First-principles data

When the recoil ejection of H from the surface of HCl-modified H-Si(110) (originally one H on each top Si, 3.2 HCl/nm² added) (primary knock-on atom H, 0.97 Å deeper than the outermost atom, 1 H–Si bond to the slab, directed along the normal toward vacuum, 1.25 nm² cell, 0 K) is calculated with r²SCAN+rVV10 on r²SCAN geometries (remark: the same calculation in r2SCAN missed its lab check on differences between elements' cohesive energies), the ΔE for removal of neutral H to infinity (all atoms frozen) is 3.74 eV. When a freestanding 2.99-nm-thick (10-10)-oriented thin film of trigonal intermetallic Pt2Al3 (space group P-3m1) (25 atomic layers, Al-terminated on both sides, T = 300 K, transport along [0001]) is calculated with PBEsol + non-self-consistent spin-orbit coupling on rescaled r²SCAN geometries (remark: not checked against measurements), the ballistic-limit G/W is 9.58 G₀/nm, the area-specific ballistic conductance G_bal/A is 0.249 ×10¹⁵ S/m², the (G_bal/A)/(G_bal/A)_bulk is 0.817 and the conductivity normalised by its bulk value at the same constant τ is 0.725. When a B(Al)-Li(Al) pair in wurtzite aluminum nitride (charge -1, C1 symmetry, local vibrational mode: the only one found about its light atoms, mostly of atoms other than the defect's B and Li, in a phonon gap) is calculated with r²SCAN (remark: its lab check passed, but had no case like this; further local modes may be missing), the ω_harm is 599 1/cm. When the recoil ejection of O from the surface of reconstructed amorphous HfO2 with F (O recoil perpendicular to and away from the surface, site 3.15 Å below the outermost atom, 3 O–Hf surface bonds, cell area 1.19 nm², 0 K) is calculated with r²SCAN (remark: a learned potential made the glass), the pre-kick mean O-Hf bond length to the surface is 2.10 Å, the initial Bader charge of the O recoil atom is -1.28 e and the mean Bader charge on the bonded Hf neighbors before the kick is 2.63 e. When a C atom (bonded to 3 C and Ga; one of 3 alike) of intact adsorbed Ga(tBu)3 on α-cristobalite SiO2(101) slab with single (Q3) silanols at a coverage of 4.9 nm⁻² (adsorbate coverage of 0.61 per nm²) is calculated with r²SCAN+rVV10, the d_C-C is 1.53 Å, the length of the C–Ga bond is 2.03 Å and the height z (z = 0 at the top heavy atom of the adsorbate-free surface) is 2.4 Å. We ran r²SCAN on Mo at the Σ3 (112) symmetric tilt boundary with a [1-10] tilt axis in fcc iridium (with 1.38 solute atoms per square nanometre) (remark: this method missed its lab check; the solute's site lies off the boundary plane) and found that its segregation energy at the most stable site, relative to the most stable site in bulk Ir (negative = bound) is 0.10 eV. When La on Zr's site next to interstitial H in monoclinic ZrO2 (space group P21/c) (in its lowest form at each charge) is calculated with r²SCAN (remark: not checked against measurements), the relaxation volume of the defect with charge 0 is 17.2 Å3, the strain derivative of the formation energy in charge state 0 under tensile biaxial strain in the (001) plane is -271 meV/% and the slope of defect formation energy vs. axial tensile strain, uniaxial stress in the [100] direction, q = 0 is -109 meV/%. We ran r²SCAN+rVV10 on SiH3(NiPr2) on GaN(0001) terminated by a 3:1 mix of NH2 and NH3 on the top Ga atoms (molecular adsorbate, areal density 0.95 nm⁻²) (remark: the slab has an unscreened polarization field) and found that its min. nonbonded d(H···H), adsorbate-surface is 2.29 Å. When an Al(Si)-B(Si) pair in beta-silicon nitride (most stable configuration of each charge state) is calculated with r²SCAN (remark: the supercell may bias an open shell's anisotropy; not checked against measurements), the formation energy shift per percent of tensile biaxial (001) strain, q = -1, at EF = EV is 20 meV/%, the minimum ∂E_form/∂ε over orientations, uniaxial tension along [100] with lateral relaxation, charge state -1, Fermi level at Ev is -12 meV/% and the max ∂E_form/∂ε for [100] uniaxial stress, tension positive, maximum taken over orientations, charge state q = -1, εF = VBM is 29 meV/%. When AlCl* on Al-terminated D0₂₃ (tI16) ZrAl3(110) is calculated with rev-vdW-DF2 (remark: some starts fell apart, so it may be short-lived), the ΔZPE of adsorption is 0.04 eV, the q_Bader(ads) is -0.19 e, the ΔΦ_ads at an area of 1.47 nm² per adsorbate is 0.34 eV and the highest harmonic vibrational frequency of the adsorbate is 496 1/cm. We ran r²SCAN on Ar at the Σ17 (530)/[001] STGB of body-centered cubic Mo (one solute per 0.87 nm² of boundary area) (remark: not checked against measurements) and found that its free surface segregation energy E_seg (bulk Mo substitutional reference, most stable site on either fracture surface, exothermic negative) is -8.64 eV. We ran RPBE on r²SCAN geometries on Fe on Nb's site in NbAl3 (space group I4/mmm) (rich limits set by the pure elements or spontaneous vacancies, ignoring other compounds) (remark: not checked against measurements) and found that its heat of solution of bulk iron at the Nb-rich limit is 1.35 eV and its heat of solution of bulk iron at the Al-rich limit is -0.32 eV. When interstitial H near the interface of HfO2/SiO2 on Si0.5Ge0.5(001) strained to Si (1.3 Å into the amorphous SiO2 from interface 1, the upper (001) face of Si0.5Ge0.5 against SiO2, bonded to 1 Si at charge +1, bonded to 1 Si at charge -1, Fermi level at the VBM of Si0.5Ge0.5, against H2 molecules) is calculated with HSE06 (remark: one site in one model; its rebonding leaves an atom further out short of a bond; not converged with the cell's size; not checked against measurements), the formation energy of the +1 charge state is 0.87 eV. We ran LAK on r²SCAN+rVV10 geometries on 2H-MoS2 (P63/mmc) with Ta on 3.12% of the Mo sites (5.8×10²⁰ cm⁻³) (bulk layered crystal, periodic array of neutral dopants, at the undoped r2SCAN+rVV10 lattice, no spin-orbit coupling) (remark: the same calculation in HSE06 missed its lab check) and found that its calculated doping-induced band gap change between the host-like band edges is -0.038 eV. When a C atom (bonded to 3 H and C; one of 3 alike) of intact adsorbed GaEt3 on clean Ge(100)-p(2×2) surface with asymmetric dimers (adsorbate coverage of 0.78 per nm²) is calculated with PBEsol ΔSCF on r²SCAN+rVV10 geometries (remark: not checked against measurements; at best metastable, as a reacted form is lower), the BE(C 1s) − BE(C 1s of C bonded to 3 H and C in gaseous GaEt3) is -1.46 eV. When an O vacancy near the interface of nitrided SiO2 on the polar faces of 4H-SiC (0.6 Å into the amorphous SiO2 from interface 2, the C face, (000-1), of 4H-SiC against nitrided SiO2, total charge 0, reaction: Si-C + H2 → Si-H + H-C) is calculated with RPBE (remark: one path at one site in one model; may include a change elsewhere in the stack; not checked against measurements), the Ea,rev is 2.22 eV. When a Hf(In)-F(i) pair in monoclinic IGZO (space group P2/m) (ordered cation arrangement, at the In site with 6 O nearest neighbours, mean distance 2.19 Å, net magnetization 1 μB in charge state +1 and 0 μB in charge state 0, metastable structure in charge state 0) is calculated with HSE06 + one-dimensional multiphonon theory (remark: other routes probably dominate; such values missed their lab check badly, and real capture can be far faster), the direct multiphonon-emission cross section for conduction-band electron capture at room temperature, q = +1 is 3.6e-16 cm², the direct multiphonon-emission cross section for conduction-band electron capture at 150 K, q = +1 is 8.7e-16 cm², the direct multiphonon-emission cross section for conduction-band electron capture at 450 K, q = +1 is 2.1e-16 cm², the direct multiphonon rate coefficient for electron capture at room temperature into the defect with initial charge q = +1 is 8.4e-09 cm³/s, the activation energy of the electron capture cross-section near 300 K, charge state +1 is -0.04 eV and the direct NMP hole capture cross section, 300 K, charge state 0 is 2.9e-17 cm². When a Mo atom (bonded to 5 Cl, and to Al of the surface) of intact adsorbed MoCl5 on bare Al(111) slab (adsorbate coverage of 0.91 per nm²) is calculated with r²SCAN ΔSCF on r²SCAN+rVV10 geometries (remark: not checked against measurements; may be in another magnetic state; less sure for a transition metal in a compound), the vacuum-referenced Mo 3d5/2 binding-energy shift from Mo bonded to 6 C in gas-phase molybdenum hexacarbonyl (using the adsorbate-free surface's work function) is -3.46 eV, the initial-state part of the Mo 3d5/2 shift (relative to Mo bonded to 6 C in gaseous hexacarbonylmolybdenum, after adding the adsorbate-free surface's work function) is 0.63 eV and the final-state (screening) part of the Mo 3d5/2 shift (relative to Mo bonded to 6 C in gaseous hexacarbonylmolybdenum, after adding the adsorbate-free surface's work function) is -4.09 eV. When the 54 In atoms in a-InGaO (In:Ga = 3:1) (pristine, quenched model 8) is calculated with r²SCAN (remark: not checked against measurements; a learned potential made the glass), the atom-to-atom spread (1σ) of the initial-state In 1s shift is 0.26 eV, the minimum initial-state ΔBE(In 1s) referenced to the average BE is -0.64 eV and the maximum initial-state In 1s CLS (site BE minus the atoms' mean BE) is 0.69 eV. When Sb diffusing by the vacancy mechanism in hexagonal niobium disilicide (space group P6222) (on the Si sublattice, in a pair with one Si vacancy) is calculated with optB86b-vdW on r²SCAN geometries (remark: not checked against measurements; activation energies built on it missed their lab check), the migration energy for three-dimensional diffusion is 1.10 eV and the energy of the highest solute–vacancy exchange transition state above the lowest-energy solute–vacancy pair is 0.80 eV. We ran PBEsol on HSE06 geometries on a Fe(Ga)-In(Ga) pair in beta-gallium oxide (charge +1, spin 2, on the Ga site with 6 O at a mean 2.00 Å and the Ga site with 6 O at a mean 2.00 Å, about C1 symmetry, nucleus: Ga with 6 O at 1.91 to 2.13 Å, 3.03 Å from the atom with the most spin) (remark: the ground state is unsure; the isotropic part lacks core polarization) and found that its isotropic hyperfine parameter a(⁶⁹Ga) is 10.7 MHz and its axial hyperfine coupling constant b of ⁶⁹Ga (with A∥ = a + 2b) is 1.09 MHz. When the reactant complex of the gas-phase protolysis Pt(MeCp)(CH3)2Cl + HCl → Pt(MeCp)(CH3)Cl2 + CH4 (2S+1 = 1) is calculated with ωB97X-D3(BJ), the entropy minus the summed entropies of the isolated reactants, all at 1 bar and 298 K is -138.3 J/(mol K) and the Hirshfeld fragment charge (first reactant) is 0.08 e. We ran PBEsol on HSE06 geometries on La on Al's site next to Zr on Al's site in α-Al2O3 (space group R-3c) (charge -1, spin 1, about C1 symmetry, nucleus: Al with 6 O at 1.85 to 2.01 Å, 3.47 Å from the atom with the most spin) and found that its ²⁷Al quadrupolar coupling constant is -5.66 MHz and its ∫(ρ↑ − ρ↓) dV over the atom's Voronoi cell is 0.004 electrons. When the Au(Hf) defect in HZO (space group P21) (atomically ordered alloy) is calculated with DD-RSH-CAM, the Au–O nearest-neighbour bond length for charge -2 is 2.08 Å, the gold displacement from the lattice site in the -2 charge state is 0.23 Å, the Au–O nearest-neighbour bond length for charge -3 is 2.00 Å and the gold displacement from the lattice site in the -3 charge state is 1.02 Å. When a bilayer of MoSSe (S-Mo-Se from the bottom) on MoSSe (Se-Mo-S from the bottom) sliding from AbA BcB to AbA CaC stacking (4 GPa pressure applied perpendicular to the layers, first letter is the lowest site, anion sites in capitals) is calculated with optB86b-vdW (remark: not checked against measurements), the lattice constant set equal to that of the freestanding monolayer is 3.225 Å, the change in the electrostatic potential jump, upper minus lower vacuum is 248.5 mV, the reversible 2D polarisation P⊥ (half the absolute change in perpendicular dipole moment per unit area) is 1.100 pC/m, the monolayer (1L) 2D stiffness C11 is 127.1 N/m and the monolayer (1L) 2D stiffness C12 is 28.4 N/m. We ran LAK on r²SCAN geometries on SiGe (F-43m) with Be on 1.56% of the Si sites (3.7×10²⁰ cm⁻³) (ordered alloy, periodic array of neutral dopants, at the undoped r2SCAN lattice, no spin-orbit coupling) (remark: not checked against measurements) and found that its height of the L valley above the bottom of the conduction band in the pure host is 0.451 eV and its doping shift ΔEL − ΔEc of the CB valley at L relative to the band edge is -0.006 eV. We ran r²SCAN+rVV10//rev-vdW-DF2 on the elementary step Ni(CH2CHCH2)2* → Ni(CH2CHCH2)(CH2CCH2)* + H* on the Si termination of NiSi2(111) at 7.8 nm⁻² Cl precoverage (simulation cell of 1.15 nm² in the surface plane) (remark: the same calculation in rev-vdW-DF2 missed its lab check on clean surfaces' barriers; it may split as it lands; the surface itself rearranges; the layer rearranges into a higher form than its reference, and a lower one may exist) and found that its activation barrier relative to the adsorbed reactant is 2.54 eV. We ran PBE0-D4//rev-vdW-DF2 on the sublimation Hg2(S2CNEt2)4(s) → Hg2(S2CNEt2)4(g) (molecular crystal, space group P21/c, Z = 2 in the primitive cell) (remark: the same calculation in rev-vdW-DF2 missed its lab check on differences between like compounds) and found that its ΔE_sub (static, no vibrations) is 228.4 kJ mol⁻¹, its approximate solid-to-gas enthalpy change at 298 K (static energy change − 2RT) is 223.4 kJ mol⁻¹ and its D4 contribution to ΔE_sub (static) is 228.8 kJ mol⁻¹. When the Pt(Zn) defect in cubic MgZn3Se4 (magnesium zinc selenide) (space group P-43m) (atomically ordered alloy) is calculated with HSE06, the zero-phonon energy for hole capture at a centre of charge -1 is 1.62 eV, the structural relaxation energy after a defect of charge -1 captures a hole is 0.77 eV, the mean phonon energy of the q → q + 1 hole-capture transition with q = -1 is 16 meV, the lower-bound Huang-Rhys factor for capture of a hole by the defect with charge -1 is 48.1, the ΔEb (classical, nonradiative hole capture, q = -1) is 0.23 eV and the luminescence band maximum for radiative capture of a hole by the defect with charge -1 is 0.85 eV. We ran HSE06 on r²SCAN geometries on an O atom (bonded to 3 Ga; 3.05 Å from the defect) at an O vacancy holding one H (charge +1; as H on metal; the missing O was bonded to 3 Ga; nearest metals Ga at 1.5 Å, Ga at 1.9 Å, Ga at 3.4 Å, Ga at 3.6 Å and Ga at 3.6 Å) in a-InGaO (In:Ga = 1:5) (remark: such values missed their lab check; a learned potential made the glass; includes a lasting rearrangement of the glass) and found that its oxygen-17 quadrupolar coupling C_Q is 6.12 MHz. We ran HSE06 on r²SCAN geometries on a Zn atom (bonded to 3 O and 1 H; to 5 O without the defect; 1.74 Å from the defect) at an O vacancy with one H 3.5 Å away (charge -1; as H on metal; the missing O was bonded to 1 In and 3 Zn; the metals nearest to the vacant site are Zn at 1.5 Å, Zn at 2.0 Å, Zn at 2.1 Å, In at 2.1 Å and In at 3.5 Å) in a-InZnO (In:Zn = 1:3) (remark: such values missed their lab check; a learned potential made the glass; it may ionize in a larger cell; metals trap two of the electrons, and in HSE06 such forms are almost never as stable as charge +1) and found that its ⁶⁷Zn quadrupolar coupling constant C_Q is -16.0 MHz. We ran HSE06 on N on O's site with added H near the interface of amorphous Al2O3 on amorphous InGa3Zn2O8 (2.5 Å into the amorphous InGa3Zn2O8 from interface 1) (remark: one site in one model; includes a wider rearrangement of the stack; an unsure charge correction; the passivant doesn't stay bonded at the defect; not checked against measurements) and found that its reaction energy of passivation with H2 as the atomic reservoir, EF at midgap of amorphous InGa3Zn2O8 (negative if exothermic) is -1.93 eV.